## CrMoN2 (P-3m1), P-3m1 order with 12% unlike pairs
MACE-MPA-0 (machine-learned potential) results
isotropic shear modulus μ (Hill approximation): 168.4 GPa
aggregate Young's modulus Y (VRH): 437.3 GPa
maximum zone-centre phonon frequency ω_max of the modelled cell: 596.6 1/cm
total energy with respect to the P3m1 configuration with 12% unlike-atom pairs: -2.615 meV atom⁻¹
isotropic Poisson ratio (VRH): 0.298
longitudinal wave speed cL in a polycrystal: 8.612 km s⁻¹

## WTiN2 (P4/mmm, No. 123)
AM05 results
electronic DOS in a window of about ±0.2 eV centered on the Fermi energy: 0.502 states/eV per atom
average band velocity magnitude at EF: 6.506 10⁵ m/s

## ordered Sn0.5Ge0.25Si0.25 (R3m, No. 160), at 0.5 GPa
PBEsol results
volume: 27.4 Å³ per atom

## Al2Sc3YN6 (C2, No. 5), (001) in-plane biaxial strain of +2%
r2SCAN results
calculated bandgap energy: 0.89 eV

## ZrSiTe (P4/nmm, No. 129), (100) in-plane biaxial strain of +1%
PBE+D3(BJ) results
lattice parameter c: 9.006 Å
calculated density: 6.570 g/cc
average nearest-neighbor distance: 2.780 Å
minimum distance from Zr to its nearest neighbors: 2.800 Å
first-shell Zr bond distance (max.): 2.907 Å
εzz (z normal to the (100) plane): -0.569 %
experimental value: unstrained ZrSiTe (tetragonal, P4/nmm): a = 3.69, c = 9.496 Å (single crystal), density 6.309 g/cm³ (X-ray density from lattice parameters)

## TiSO5 (Pnma), -1.6% biaxial strain in the (001) plane
PBEsol results
calculated minimum vertical band gap: 2.196 eV

## B20 CoSi (P213), -3% biaxial strain in the (001) plane, other dimensions held
PBEsol0 results
remark: doubtful: the step to a band edge, which was taken from another method's bands, may not hold here
calculated bandgap energy: 0.87 eV

## Ni2CoRuSi8 (Cm, No. 8)
AM05 results
remark: doubtful: it includes the strain energy of another functional's geometry
formation energy per atom: -0.50 eV/atom

## GaInO3 (C2/m, No. 12), at 8 GPa
PBEsol results
remark: doubtful
harmonic mean of the directional hole effective masses: 2.217 m_0

## TiPtSi2 (Pmn21), -1.5% biaxial strain in the (001) plane
PBE results
lattice parameter a: 3.982 Å
b-axis lattice constant: 5.572 Å
lattice parameter c: 5.190 Å
calculated density: 8.626 g/cc
average nearest-neighbor distance: 2.539 Å
minimum distance from Ti to its nearest neighbors: 2.615 Å

## La2O3 (P-3m1, No. 164), (10-10) in-plane biaxial strain of +1.2%
PET-MAD-S 1.6 (machine-learned potential) results
minimum optical phonon frequency ω_min at the Γ point (imaginary modes negative): 91.20 1/cm

## SnTiS4 (Imma, No. 74), sheared by +3.6% between the [010] and [001] axes
AM05 results
calculated bandgap energy: 0.00 eV

## Al3CuLa (I4mm, No. 107)
PET-OMat-S (machine-learned potential) results
formation energy per atom: -0.49 eV/atom

## ordered Al0.5In0.5 (P4/mmm, No. 123), uniaxially strained by +1.5% along [001]
PBE results
remark: without LO-TO splitting
ω_max(Γ): 192 1/cm

## CdNaBO3 (C2/c, No. 15)
LAK results
remark: doubtful: it includes the strain energy of another functional's geometry
formation energy per atom: -2.08 eV/atom

## Ti2MnO4 (I-4m2, No. 119), cell parameters taken from MnCr2O4
LDA results
electronic DOS in a window of about ±0.4 eV centered on the Fermi energy: 0.472 states/eV per atom
electron spin polarization in an energy window around EF: 4.59 %
largest local magnetic moment (spin contribution): 3.509 Bohr magnetons